Simulation summary

| formula | theory | result |
|---|---|---|
| Ni3Sn4(001) covered by tetragonal YSi2(001) | r2SCAN+rVV10 | work of separation per unit area 2.09 J/m^2; shortest interatomic distance across the interface 2.31 Å; interfacial contact potential 0.173 eV |
| Pmc21 AlGaN2(010) [wurtzite (10-10)] on R-3c Al2O3(01-12) | r2SCAN+rVV10 | work of separation per unit area 1.26 J/m^2; shortest interatomic distance across the interface 1.92 Å; interface dipole -0.0366 eV |